Calculated properties

monoclinic Ta₆C₅ in C2/m, monoclinic by PET-OMat-S (machine-learned potential) => VRH shear modulus G 152.1 GPa, Hill-averaged Young's modulus 382.4 GPa, Poisson's ratio (Voigt–Reuss–Hill average) 0.258, longitudinal sound speed in the polycrystalline material 5.714 km/s, aggregate shear-wave velocity V_S 3.265 km/s, Debye temperature from elastic wave velocities 470.2 K
Hf₂ZrTi₂S₁₀, 2D slab, -0.5% in-plane uniaxial strain perpendicular to the shortest lattice vector by SevenNet-l3i5 (machine-learned potential) => strain energy E_s 0.187 meV atom⁻¹, σ_2D (uniaxial, tensile positive) -0.327 N/m